- ZrPtS$_4$ (space group P2/m, monoclinic): rev-vdW-DF2 hole effective mass m$_h$* harmonically averaged over directions 0.568 m0
- ScInN$_2$ (space group Cm, monoclinic): RPBE (remark: doubtful) hole effective mass m$_h$* harmonically averaged over directions 1.385 m0
- SiH (space group P-3m1): r2SCAN+D3(BJ) (remark: doubtful) hole effective mass m$_h$* harmonically averaged over directions 0.285 m0
- MgCdZn$_2$O$_4$ (space group Pm, monoclinic): r2SCAN+D3(BJ) hole effective mass m$_h$* harmonically averaged over directions 0.724 m0
- Mg$_4$CBr$_4$ (space group I4/mmm, tetragonal), under 3 GPa: PBE+D3 (remark: doubtful) hole effective mass m$_h$* harmonically averaged over directions 0.447 m0
- LaLuAl2O6 (space group P-3m1): PBE hole effective mass m$_h$* harmonically averaged over directions 1.786 m0
- Ga$_6$Al$_2$P$_7$As (space group P3m1, trigonal): WC hole effective mass m$_h$* harmonically averaged over directions 0.312 m0
- Mo$_4$Se$_3$Te$_5$ (space group Pm, monoclinic), (001) biaxial strain, ε$_∥$ = -3%, ε$_⊥$ = 0: GLLB-SC hole effective mass m$_h$* harmonically averaged over directions 0.683 m0
- GaAl7N8 (space group P3m1), at 3 GPa: GLLB-SC hole effective mass m$_h$* harmonically averaged over directions 0.908 m0
- Bi$_2$Sb$_2$Se$_3$STe$_2$ (space group R3m, rhombohedral): LDA hole effective mass m$_h$* harmonically averaged over directions 0.112 m0, configurational energy (Pm ordering taken as zero) -0.990 meV per atom
- In$_2$GaAl$_3$N$_6$ (space group Cm, monoclinic), +0.75% biaxial strain parallel to (001): PBE+D3 (remark: doubtful) hole effective mass m$_h$* harmonically averaged over directions 0.579 m0
- Mg$_4$HgO$_5$ (space group R$\bar{3}$m, rhombohedral): r2SCAN (remark: doubtful) hole effective mass m$_h$* harmonically averaged over directions 1.466 m0